We ran HSE06 on r2SCAN geometries on an H atom (neighbours Zn at 1.68 Å (which has 4 O), Zn at 1.75 Å (3 O); nearest O at 2.50 and 2.62 Å) at interstitial H (charge -1; as H on metal; nearest metals Zn at 1.7 Å, Zn at 1.8 Å, Zn at 2.9 Å, In at 3.0 Å and Ga at 3.6 Å) in underdense amorphous InGaZnO4 of density 5.24 g/cm³ (remark: such values missed their lab check, which had only other elements; a learned potential made the glass; usually not the lowest form at this charge; includes a lasting rearrangement of the glass) and found that its quadrupolar coupling C_Q(²H) is -0.038 MHz and its EFG asymmetry parameter η is 0.67.